Computed values

1. [B(H₃SiO₄)₂(OH)] in water, trigonal planar, singlet, ligand bound by 2 O, protonated at O ×6; ligand, in any protonation state: silicate: B3LYP-D4/C-PCM with no outer waters B–O bond distance to the ligand 1.372 Å, boron–hydroxide bond length 1.364 Å